Simulation summary

- orthorhombic BePtSi (space group Fmmm): a learned potential, which relaxed it where DFT didn't volume of the structure optimised with an ML potential alone 13.94 Å³ per atom, energy of formation from structural optimisation using only a machine-learning force field -0.292 eV/atom, MLIP E_hull (MLIP-relaxed structure) 252 meV/atom
- tetragonal GaPtNi4As (space group P4/mmm): a learned potential, which relaxed it where DFT didn't volume of the structure optimised with an ML potential alone 12.70 Å³ per atom, energy of formation from structural optimisation using only a machine-learning force field -0.398 eV/atom, MLIP E_hull (MLIP-relaxed structure) -1 meV/atom
- LaNiPb3 (space group I4mm): the learned potential PET-OMATPES, at its own relaxed structure and not DFT's volume of the structure optimised with an ML potential alone 26.61 Å³ per atom, energy of formation from structural optimisation using only a machine-learning force field -0.340 eV/atom, MLIP E_hull (MLIP-relaxed structure) 112 meV/atom
- hexagonal Zr2Y (space group P6/mmm): a learned potential, which relaxed it where DFT didn't volume of the structure optimised with an ML potential alone 25.23 Å³ per atom, energy of formation from structural optimisation using only a machine-learning force field 0.073 eV/atom, MLIP E_hull (MLIP-relaxed structure) 73 meV/atom
- tetragonal IrLaSb (space group I41md): a learned potential, which relaxed it where DFT didn't volume of the structure optimised with an ML potential alone 24.60 Å³ per atom, energy of formation from structural optimisation using only a machine-learning force field -0.890 eV/atom, MLIP E_hull (MLIP-relaxed structure) 76 meV/atom
- Li2YAlO4 (space group I-42m): the learned potential PET-MAD, at its own relaxed structure and not DFT's volume of the structure optimised with an ML potential alone 10.20 Å³ per atom, energy of formation from structural optimisation using only a machine-learning force field -3.018 eV/atom, MLIP E_hull (MLIP-relaxed structure) 66 meV/atom
- trigonal Be2CuNi2Si (space group P-3m1): a learned potential, which relaxed it where DFT didn't volume of the structure optimised with an ML potential alone 9.81 Å³ per atom, energy of formation from structural optimisation using only a machine-learning force field -0.342 eV/atom, MLIP E_hull (MLIP-relaxed structure) 29 meV/atom
- MoTcZn (space group Fdd2): a learned potential, which relaxed it where DFT didn't volume of the structure optimised with an ML potential alone 14.60 Å³ per atom, energy of formation from structural optimisation using only a machine-learning force field 0.130 eV/atom, MLIP E_hull (MLIP-relaxed structure) 180 meV/atom